Simulation summary

crystal, space group, system, functional, remark, result
wurtzite AlN, P63mc, "C on Al's site, net spin 1 μB at charge 0 and 0 μB at charge -1", DFT-r2SCAN, this method missed its lab check, transition level above valence band (0/-1) 3.47 eV; transition level below conduction band (0/-1) 1.44 eV
4H-SiC, P63mc, "vacancy of C next to interstitial H, on the quasi-cubic site of C, net spin 1 μB at charge +2 and 0 μB at charge +1, in a metastable form at charge +2", DFT-r2SCAN, one charge is never the lowest (negative U); this method missed its lab check, transition level above valence band (+2/+1) 0.35 eV; transition level below conduction band (+2/+1) 2.25 eV
Si, -, "Bi–Cl complex (Bi(Si)–Cl(i)), spin magnetic moments of 0 and 1 μB in charge states +2 and +1, respectively", DD-r2SCAN, one charge is never the lowest (negative U); the pair isn't bound at some charges, transition level above valence band (+2/+1) 0.63 eV; transition level below conduction band (+2/+1) 0.51 eV
single As atom adsorbed on a suspended 2H-WS2 monolayer, -, -, rev-vdW-DF2, such values missed their lab check, transition level above valence band (+1/0) 0.24 eV; transition level below conduction band (+1/0) 1.63 eV; transition level relative to the vacuum level (+1/0) -5.69 eV; transition level above valence band (0/-1) 1.64 eV; transition level below conduction band (0/-1) 0.22 eV; transition level relative to the vacuum level (0/-1) -4.29 eV